Computed values

| Formula | Space group | System | Functional | Result |
|---|---|---|---|---|
| monoclinic C3Ga2Ge4Ti4V2 | C2/c, #15 | - | DFT (PBEsol) | B0 151 GPa |
| rhombohedral Br2Po2Sr3 | R-3m, #166 | - | r²SCAN+rVV10 | net magnetic moment μ 0.00 μ_B/atom |
| TcSi | Pm-3m | (100) surface | DFT (r2SCAN) | surface formation energy 2.20 J/m2 |
| tetragonal PbSrTe2 | P4/mmm, #123 | neutral vacant tellurium site (VTe), Te-rich limit | r²SCAN+rVV10 | formation enthalpy 2.95 eV |